Rhodium incorporated on the molybdenum sublattice in MoSi2 (moly disilicide) (space group I4/mmm, tetragonal) was studied in RPBE (remark: not checked against measurements), where its defect formation energy relative to the lowest-energy Rh site at the Mo-rich limit where a native defect becomes spontaneous equals 2.01 eV, its defect formation energy relative to the lowest-energy Rh site at the Si-rich limit where a native defect becomes spontaneous equals 0.00 eV and its formation energy relative to the most stable Rh site, at the midpoint of the chemical potential range equals 0.00 eV.